DFT results

When the reaction Ge-Se + H2O → Ge-OH + H-Se of one molecule with one Ge-Se bond in amorphous GeSe (at one 2.4 Å bond picked for a low product, with the attacked Ge bonded to 4 Se, and the leaving Se to 2 Ge at an angle of 94° to the bond, at the transition state) is calculated with r2SCAN+rVV10 (remark: a learned potential made the glass; a higher saddle may lie on the way), the net atomic charge on the attacked Ge (Bader) is 1.17 e, the Bader charge on the leaving Se atom is -0.60 e, the QTAIM charge of the molecule's O atom is -1.26 e and the QTAIM charge of the transferred H atom is 0.60 e.